Si0.5Ge0.5(100) p(2×2) buckled-dimer surface with 3.3 O atoms nm⁻² adsorbed on the initially clean surface, 1.23 nm² cell
functional: rev-vdW-DF2//r2SCAN+rVV10
remark: a rebuilt layer, which a real surface needn't reach; one random arrangement of the alloy; r2SCAN+rVV10 missed its lab check on level shifts
E_vac(modified) − E_vac(unmodified), each relative to the potential deep in the slab: 0.21 eV

a 2-atom W cluster on α-cristobalite SiO2(101) with 2.4 OSiMe3 and 2.4 OH per nm², lowest form found, unreacted with the surface
functional: r2SCAN+rVV10
remark: this method missed its lab check; may include a change of the surface itself; an atom lies within the surface; rests on an intact structure that is metastable against reacting with the surface
cluster binding energy per atom vs. separated adatoms on the surface (positive = bound): 2.04 eV
ΔE for detaching one adatom to infinite separation on the surface: 4.07 eV
E_form per atom (vs. bulk metal): 5.78 eV
per-atom atomization energy of the supported cluster, to free atoms and the bare surface: 2.57 eV

F-43m phase of InP with Tl-for-In substitution at 6.25% of the In positions (doping level 1.2×10²¹ cm⁻³), periodic array of neutral dopants, at the undoped r2SCAN+rVV10 lattice, no spin-orbit coupling
functional: HSE06 on r2SCAN geometries
remark: this method missed its lab check
computed bandgap shift upon doping, measured between the host-like band edges: -0.110 eV

Al3Sc in Pm-3m, #221, random substitution of aluminum by copper, 5.8 per 100 lattice sites, or 8% of the Al sites
functional: DFT-PBEsol
minimum interatomic distance r_min for Cu-Cu pairs: 2.87 Å
minimum interatomic distance r_min for Cu-Sc pairs: 2.83 Å
minimum interatomic distance r_min for Cu-Al pairs: 2.65 Å
minimum interatomic distance r_min for Sc-Sc pairs: 3.98 Å
minimum interatomic distance r_min for Sc-Al pairs: 2.79 Å
minimum interatomic distance r_min for Al-Al pairs: 2.74 Å

cubic Y2O3 in Ia-3, Si on Y's site next to interstitial H, charge +2, C1 symmetry, local vibrational mode: the 5th highest of 7
functional: DFT-r2SCAN
mode kinetic energy fraction on the defect Si: 0.44
kinetic energy distribution (KED) fraction for the most strongly contributing of 3 O atoms located 1.69 Å from the defect Si: 0.20
fractional contribution to the mode's kinetic energy from the 2nd largest contributor of 3 oxygen atoms 1.69 Å from the defect's silicon: 0.12
kinetic energy distribution (KED) fraction for the 3rd most contributing of 3 O atoms located 1.69 Å from the defect Si: 0.10
fraction of the mode's kinetic energy on one O atom 1.68 Å from the defect Si atom: 0.07
angular deviation from ⟨111⟩ of the motion of the silicon atom in the defect: 8 degrees

monoclinic O2Zr in P21/c, #14, Cl-Ga pair (Cl_O–Ga_Zr), charge -1, spin 1/2, on the O site with 3 Zr at a mean 2.09 Å, about C1 symmetry, nucleus: Zr with 7 O at 2.03 to 2.32 Å, 3.97 Å from the atom with the most spin
functional: r2SCAN on HSE06 geometries
remark: hardly checked against measurements for such a metal; this charge is never the stable one; the orbital term is left out, and may be large; the isotropic part lacks core polarization; in a test radical the isotropic part was over 25% off the all-electron value
⁹¹Zr dipolar hyperfine term T (A∥ = a_iso + 2T): 0.91 MHz

diamond cubic Si in Fd-3m, Ge on Si's site next to interstitial N, net spin 0 μB at charge +1 and 1 μB at charge 0
functional: DFT-r2SCAN
remark: such energies were too low in their lab check
vertical optical emission energy, conduction band to defect, charge +1 before capture: 0.43 eV
E_abs for electron photoemission to the conduction band from q = 0 (vertical): 0.68 eV
photon energy of vertical emission on hole capture at charge 0, if radiative: 0.09 eV
E_abs for hole photoemission to the valence band from q = +1 (vertical): 0.34 eV

clean Co(0001), ordered monolayer of the carboxylic acid C13H23F3O2 (R-COOH → RCOO* + ½ H2, R = 12,12,12-trifluorododecyl), 4.76 molecules per nm², 1 per cell
functional: BEEF-vdW on rev-vdW-DF2 geometries
remark: not checked against measurements; uncertain by about 0.2 μB
spin moment change Δms of the FM slab on coating: 0.0 μB per molecule

clean Rh(111), Si atom (bonded to 2 C and 2 Cl) of intact adsorbed SiMe2Cl2, coverage 1.01 per nm²
functional: r2SCAN ΔSCF on r2SCAN+rVV10 geometries
remark: its lab check passed, but had no case like this; at best metastable, as a reacted form is lower
EB(Si 2p3/2) (EF = 0, calibrated to one experimental line): 102.28 eV

hydroxylated (110) face of rutile SnO2 with 4.7 terminal OH and 4.7 bridging OH per nm², reaction O-Sn(iPr)(NMe2)2* + H2O → O-Sn(iPr)(NMe2)(OH)* + HNMe2 (co-reactant's ligand exchange; following O-H* + Sn(iPr)(NMe2)3 → O-Sn(iPr)(NMe2)2* + HNMe2; the grafted Sn is bonded to one O of the surface), 1.29 nm² cell
functional: RPBE//r2SCAN+rVV10
remark: not checked against measurements; sensitive to the slab's thickness
adsorption energy before reaction, E(adsorbed) − E(separated): -0.26 eV

aqueous HCl-assisted H2O2 oxidation of the Ge-H bond of GeH(SiH3)2-H, a cluster model for SiGe, 3 further explicit waters, etchant at 1 mol/L, its parts already together, one-step oxidation
functional: ωB97M-V/C-PCM//B3LYP-D4
remark: this method missed its lab check; the change with temperature is unreliable; B3LYP-D4 and ωB97M-V disagree, so the saddle may be misplaced; ωB97M-V's barriers for Ge and SiGe are far above those from measured etch rates
common logarithm of the transition-state theory (TST) rate per bond per second with 1 molar pre-associated etchant at 80 °C: -7.9

AlN(10-10), with one F on each top Al and one H on each top N, surface F atom (bonded to Si of the adsorbate; accepting an H bond from N; 0.9 Å above the adsorbate-free surface's top heavy atom) beside reacted SiH2Cl2 (split into ClFH2Si (with F from the slab, with no bond to the surface) and Cl (on Al)), coverage 1.08 per nm²
functional: HSE06 ΔSCF on r2SCAN+rVV10 geometries
remark: its lab check passed, but had no case like this; other products may be lower
F 1s BE (vs. E_vac of the adsorbate-free surface, one-point calibration to experiment): 692.87 eV

MFM capacitor at 0 V (ferroelectric: Pca21 Hf0.5Zr0.5O2 (111), both electrodes: Ir (111)), 6 cation planes thick, ordered alloy, fcc Ir strained to fit the film, abrupt single-domain model, polarization counted from cubic fluorite, with 1/2 O added and 1/2 H added for each outermost cation at its top interface, polarized away from the top interface
functional: PBEsol with a finer k-mesh on r2SCAN+rVV10 geometries
remark: not checked against measurements; includes any change in the interface's reconstruction
interface hydroxylation energy vs. O2 and H2 at 0 K, without corrections: -2.25 eV per OH added

a 4-layer stack of GaS in AbbA CaaC AbbA BccB stacking, sites lettered from the bottom, anions in capitals
functional: r2SCAN+rVV10
remark: not checked against measurements
fraction of the CBM state localized on layer 1 from the bottom: 8 %
fraction of the CBM state localized on layer 2 from the bottom: 39 %
fraction of the CBM state localized on layer 3 from the bottom: 37 %
fraction of the CBM state localized on layer 4 from the bottom: 15 %

hydroxylated monoclinic HfO2(-111), with 2.3 terminal OH and 2.3 bridging OH per nm², reaction O-H* + Si2H6 → O-SiH3* + SiH4 (first ligand exchange), 1.31 nm² cell
functional: transition-state theory on HSE06-D3(BJ)//r2SCAN+rVV10
remark: r2SCAN+rVV10 missed its lab check on barriers
log10 of the rate constant (s⁻¹) for reaction from the adsorbed state at 300 °C: 5.4
log10 of the rate constant (s⁻¹) for reaction from the adsorbed state at 400 °C: 6.4

pristine CoSi2(111) terminated by a complete Si–Co–Si triple layer, Al atom (bonded to C and 2 Cl, and to Co of the surface) of intact adsorbed AlMeCl2, coverage 0.91 per nm²
functional: PBEsol ΔSCF on r2SCAN+rVV10 geometries
remark: its lab check passed, but had no case like this; its calibration, in a metal, may not carry over; at best metastable, as a reacted form is lower
EB(Al 2p3/2) (EF = 0, calibrated to one experimental line): 73.43 eV

overall Ni(s) deposition reaction from NiCl2(g) and HCOOH(g), releasing CO2(g) and 2 HCl(g)
functional: rev-vdW-DF2
remark: this method missed its lab check, putting depositions too far uphill
ΔE_rxn (electronic): -1.41 eV
free energy of reaction, ΔGr, at 200 °C and a partial pressure of 1 bar for each gas: -1.99 eV
free energy of reaction, ΔGr, at 300 °C and a partial pressure of 1 bar for each gas: -2.07 eV
free energy of reaction, ΔGr, at 400 °C and a partial pressure of 1 bar for each gas: -2.16 eV

θ-Al2O3 in C2/m, #12, interstitial Ni diffusion, path: the lowest for long-range travel along one line, charge +2
functional: DFT-PBEsol
remark: a rival form or path lies close; the supercell may bias an open shell's anisotropy; not checked against measurements
lowest principal value of the migration dipole tensor, P_saddle − ⟨P_ground⟩ with the ground state averaged over its orientations (positive when it dilates the lattice): -9.7 eV
ΔP2 (ΔP1 ≤ ΔP2 ≤ ΔP3), principal values of the saddle-point elastic dipole minus the orientation-averaged ground-state dipole, positive = expansive: 4.0 eV
ΔP_max, largest principal elastic dipole of the transition state after subtracting the orientation-averaged ground-state dipole (positive for dilatation of the crystal): 8.4 eV

cubic diamond (C), Co on a lattice site, charge -1, spin 1, about C3v symmetry, nucleus: C with 4 C at 1.52 to 1.55 Å, 3.91 Å from the atom with the most spin, mean of 6 alike
functional: r2SCAN on HSE06 geometries
∫(ρ↑ − ρ↓) dV over the atom's Voronoi cell: 0.021 electrons

a-InGaO (In:Ga = 1:1), O atom (bonded to 3 In and 1 Ga; 3.18 Å from the defect) at an O vacancy holding two H (charge 0; as two H on metals; the missing O was bonded to 2 In and 2 Ga; nearest metals Ga at 2.2 Å, Ga at 2.2 Å, In at 2.3 Å, In at 2.8 Å and In at 3.4 Å)
functional: DFT-r2SCAN
remark: not checked against measurements; a learned potential made the glass; with the core hole its sign may differ
O 1s binding energy shift in the initial-state approximation, relative to the O mean in the pristine film: 0.15 eV
initial-state O 1s core-level binding energy shift relative to the same atom in the defect-free structure: -0.04 eV

a-In–Ga–Zn–O with cation ratio In:Ga:Zn = 1:1:4, Ga atom (bonded to 4 O; 3.97 Å from the defect) (the higher in coupling of 2 such) at an O vacancy with one H 4.2 Å away (charge -1; as H on metal; the missing O was bonded to 4 Zn; the metals nearest to the vacant site are Zn at 1.5 Å, Zn at 1.7 Å, In at 2.1 Å, Zn at 2.7 Å and Zn at 3.3 Å)
functional: DFT-r2SCAN
remark: such values missed their lab check; a learned potential made the glass; it may ionize in a larger cell; metals trap two of the electrons, and in HSE06 such forms are almost never as stable as charge +1
NQCC C_Q for Ga-71: 15.1 MHz
ηQ: 0.56

single Re atom on freestanding monolayer 1H-MoSe2 with one Mo and three adjacent Se atoms removed from the upper face, where it lands from above, in a periodic sheet of 77 atoms
functional: HSE06+rVV10 on r2SCAN+rVV10 geometries
HOMO energy referenced to vacuum at the atom-bearing face: -5.64 eV
lowest unoccupied eigenvalue aligned to the electrostatic vacuum potential on the atom's side: -4.81 eV

diamond:Te (Fd-3m host, 3.12% Te occupancy of the C sites, 5.5×10²¹ dopants per cm³), periodic array of neutral dopants, at the undoped r2SCAN lattice, site symmetry 3m
functional: DFT-r2SCAN
remark: another form is close in energy, and other methods may prefer it
mean lattice strain Δa/a on cell relaxation: 3.598 %
linear lattice dilation per unit dopant density: 6.49 Å^3

amorphous Ga2O3, O atom (neighbours Ga at 1.76 Å (which has 4 O), Ga at 1.83 Å (5 O)), defect-free, quenched sample 5, 1 eV broadening, energy scale calibrated to ZnO's measured peak
functional: r2SCAN with half a core hole
remark: such values missed their lab check; a learned potential made the glass
oxygen K-edge XAS onset (0.25 Mb cross-section threshold): 531.45 eV
E_centroid (O K-edge XAS, 528–548 eV): 538.69 eV
position of the 1st of 5 absorption peaks at the O K edge: 535.1 eV
O K-edge absorption peak energy (2nd of 5 peaks): 536.6 eV
O K-edge photoabsorption peak location (no. 3 of 5): 542.0 eV
oxygen K-edge absorption peak energy (4th of 5 peaks): 545.3 eV

clean Pd(111), ordered monolayer of the amine C10H6F17N (R-NH2 → RNH2*, R = 1H,1H,2H,2H-perfluorodecyl)
functional: rev-vdW-DF2
remark: this kind of calculation missed its lab check; r2SCAN+rVV10's magnetism here may be an artefact
SAM packing density with the lowest energy per adsorbate (2.54 vs 3.05 vs 3.81): 2.54 molecules/nm²

a-In–Ga–Zn–O with cation ratio In:Ga:Zn = 2:3:1, O atom (neighbours Ga at 1.82 Å (which has 4 O), In at 2.10 Å (6 O), In at 2.17 Å (3 O); 2.78 Å from the defect) at an O vacancy with one H 3.0 Å away (charge 0; as H on metal; the missing O was bonded to 2 Ga and 1 Zn; the metals nearest to the vacant site are Zn at 2.1 Å, In at 2.1 Å, In at 2.5 Å, Ga at 3.2 Å and Ga at 3.6 Å)
functional: DFT-r2SCAN
remark: not checked against measurements; a learned potential made the glass; this form is never the stable one in HSE06
isotropic hyperfine interaction constant of the ¹⁷O nucleus: -65.8 MHz
principal ¹⁷O HFCC (smallest in magnitude): -55.8 MHz
¹⁷O hyperfine principal value (intermediate in magnitude): -55.9 MHz
¹⁷O hyperfine coupling Azz (largest-magnitude principal value): -85.5 MHz

a-InGaO (In:Ga = 1:5), O atom (of a hydroxyl; neighbours Ga at 1.96 Å (which has 5 O), Ga at 2.20 Å (6 O), In at 2.34 Å (4 O); H at 0.970 Å; 0.97 Å from the defect) at interstitial H (charge -1; as a hydroxyl; nearest metals Ga at 2.3 Å, Ga at 2.7 Å, Ga at 2.7 Å, Ga at 2.7 Å and In at 2.8 Å)
functional: DFT-r2SCAN
remark: not checked against measurements; a learned potential made the glass; metals trap two of the electrons, and in HSE06 such forms are almost never as stable as charge +1; includes a lasting rearrangement of the glass; without the cell's charged background, about 0.2 eV higher per unit of positive charge; with the core hole its sign may differ
O 1s binding energy shift in the initial-state approximation, relative to the O mean in the pristine film: 0.63 eV
initial-state O 1s core-level binding energy shift relative to the same atom in the defect-free structure: 0.63 eV

gaseous AlCl(OMe), name: chloro(methoxo)aluminium
functional: binary-encounter-Bethe (BEB) theory on G0W0 levels//ωB97X-D3(BJ)
remark: not checked against measurements
total EI cross section (70 eV): 11.2 Å²
total EI cross section (100 eV): 10.8 Å²
total EI cross section (200 eV): 8.43 Å²
total EI cross section (500 eV): 4.88 Å²
total EI cross section (1000 eV): 2.94 Å²

bare TiN(100), band of the antisymmetric C-H stretch of CH3 bonded to Si (4 modes per cell) at the reacting site after the step SiMe3Cl → SiMe3* + Cl*, 1.2 nm² cell
functional: rev-vdW-DF2
remark: such values missed their lab check in r2SCAN+rVV10; the product may have lower forms
harmonic freq. (intensity-weighted avg.): 2990 cm⁻¹

a-In–Ga–Zn–O with cation ratio In:Ga:Zn = 1:4:1, Ga atom (neighbours O at 1.83, 1.83, 1.86 and 1.97 Å; nearest metal Zn at 3.08 Å; 2.37 Å from the defect) at interstitial H (charge +1; as a hydroxyl; nearest metals Ga at 2.4 Å, Ga at 2.4 Å, Ga at 2.7 Å, In at 3.1 Å and Ga at 3.1 Å)
functional: HSE06 ΔSCF on r2SCAN geometries
remark: not checked against measurements; a learned potential made the glass; without the cell's charged background, about 0.2 eV higher per unit of positive charge
ΔEB(Ga 2p) with respect to the pristine-film Ga average: 0.40 eV

pristine InP(110), reaction H2O(g) → OH* + H* (dissociative adsorption; OH goes to the In atom and H to the P atom) at two top atoms that face each other across a trough (bare In and bare P), 1.47 nm² cell
functional: r2SCAN+rVV10
saddle-point distance R(O···In) of the bond formed in the reaction: 2.15 Å
saddle-point distance R(H···P) of the bond formed in the reaction: 1.54 Å
TS bond length of the scissile O-H bond: 1.56 Å
lower limit for the imaginary reaction-coordinate frequency of the activated complex: 460 cm⁻¹

a Si vacancy near the interface of SiO2 on Si0.5Ge0.5(001) strained to Si, 2.2 Å into the Si0.5Ge0.5 from interface 1, at a site bonded to 2 Ge + 2 Si
functional: DFT-HSE06
remark: one site in one model
net spin magnetic moment in charge state 0: 0.00 μB
minimum cross-vacancy Si-Ge distance, q = 0: 2.58 Å